DFT results

the gas-phase dissociation IrF3⁺ → IrF2⁺ + F by ωB97M-V//ωB97X-D3(BJ) (remark: not checked against measurements; a ground state's spin is unsure) → dissociation energy at 0 K 2.85 eV
gas-phase dissociation As(OMe)⁻ → As⁻ + OCH3 by ωB97M-V//ωB97X-D3(BJ) (remark: not checked against measurements) → dissociation energy at 0 K 2.78 eV